{"compound": "AlS", "space_group": "R-3m", "system": "on the lattice of GaS", "method": "HSE06 hybrid DFT", "calculated minimum direct band gap [eV]": 3.311}
{"compound": "2H-BaNiO3", "space_group": "P63/mmc, no. 194", "system": "(10-10) biaxial strain, ε = +0.75%", "method": "GGA-PBEsol", "remark": "doubtful", "mean electronic dielectric constant ε_∞": 6.316, "directionally averaged long-wavelength refractive index": 2.513}
{"compound": "MnNbAl", "space_group": "P63/mmc, no. 194", "method": "DFT-LDA", "net spin moment [μB per atom]": 0.7}
{"compound": "rock-salt MgSe", "space_group": "Fm-3m", "system": "+2.4% uniaxial strain along [001]", "method": "GGA-PBEsol", "min. optical phonon freq. at Γ (imag. as negative) [1/cm]": 141.3, "mean electronic dielectric constant ε_∞": 6.645, "directionally averaged long-wavelength refractive index": 2.578, "birefringence n_∥ − n_⊥ relative to the optic axis": 0.020, "observed": "unstrained MgSe (rock salt, Fm-3m): refractive index 2.44 (at 589 nm); unstrained MgSe (rock-salt, Fm-3m): electronic permittivity 5.95"}
{"compound": "ZnGaAlS2O2", "space_group": "C2, no. 5", "method": "SevenNet-0 (machine-learned potential)", "volume per atom [Å^3/atom]": 17}
{"compound": "Ca2YLuCo4Ge4", "space_group": "C2/m", "method": "r2SCAN meta-GGA", "remark": "doubtful: the cell and its end members may not have kept one structure", "alloy formation enthalpy from the P-3m1 parent compounds CaYCo2Ge2 and CaLuCo2Ge2 [meV per atom]": 6.624}
{"compound": "Al3InS6", "space_group": "R3", "method": "GGA-PBEsol", "calculated E_g [eV]": 2.1}
{"compound": "ScGaAlN3", "space_group": "I4mm, no. 107", "system": "under 2.5 GPa pressure", "method": "r2SCAN meta-GGA", "volume per atom [Å^3/atom]": 10}
{"compound": "Mg4PbSiO8", "space_group": "P3m1, no. 156", "method": "HSE06+BSE", "lowest direct exciton binding energy [eV]": 1.047, "spectral position of the lowest-energy bright exciton [eV]": 2.786}
{"compound": "Rb2InScS4", "space_group": "P-3m1, no. 164", "method": "GGA-PBEsol", "total (electronic + ionic) dielectric constant": 14}
{"compound": "Y2AlGaW2O12", "space_group": "P-3, no. 147", "method": "DFT-LDA", "remark": "doubtful: it includes the strain energy of another functional's geometry", "formation energy per atom [eV/atom]": -2.9}
{"compound": "Ba2CdIn2O6", "space_group": "C2/m", "method": "r2SCAN meta-GGA", "average distance from the In site to its 3 nearest neighbors [Å]": 1.993}
{"compound": "LiZn2AlSe4", "space_group": "I-42m, no. 121", "method": "MACE-MPA-0 (machine-learned potential)", "formation energy per atom [eV/atom]": -0.9}
{"compound": "YRhPtZn", "space_group": "F-43m, no. 216", "method": "r²SCAN+D3(BJ)", "formation energy per atom [eV/atom]": -0.8}
{"compound": "TaNiB4", "space_group": "Cmmm, no. 65", "method": "GGA-PBEsol", "volume per atom [Å^3/atom]": 8}
{"compound": "FrLuSe2", "space_group": "R-3m, no. 166", "system": "(10-10) biaxial strain, ε = +1.6%", "method": "GGA-PBEsol", "E_strain [meV per atom]": 3.997, "average in-plane stress (tensile positive) [GPa]": 1.277}